First-principles data

According to r2SCAN, In on Zn's site in wurtzite ZnO (P63mc) (charge +1) has an In–O distance to the 3 nearest O neighbors of 2.06 Å, a longitudinal force constant Φ_L(In–O) for the 3 O atoms nearest to In of 11.1 eV/Å², a distance between In and its 4th closest O neighbour of 2.08 Å and a spring constant along the line from indium to the 4th closest oxygen atom of 9.9 eV/Å². According to r2SCAN, bixbyite diindium trioxide (C2-symmetric In site) has an In–O distance to the 2 nearest O neighbors of 2.14 Å, a longitudinal force constant Φ_L(In–O) for the 2 O atoms nearest to In of 6.1 eV/Å², a d(In–O) for the 3rd–4th nearest O atoms of 2.21 Å, a spring constant for stretching between indium and the 3rd to 4th closest oxygen atoms of 3.6 eV/Å², a d(In–O) for the 5th–6th nearest O atoms of 2.23 Å and an In–O stretching force constant for the 5th to 6th nearest O atoms of 3.3 eV/Å².